Computed values

Calculations on the hydroxylated α-Al2O3(0001) surface with 15.3 bridging OH groups per nm² with r2SCAN ΔSCF on r2SCAN+rVV10 geometries (remark: its calibration, in a metal, may not carry over) yield a binding energy Eb of the 2p3/2 level of interior aluminum approximately 4 Å deep (with respect to the vacuum level, aligned to one measured peak) of 77.52 eV.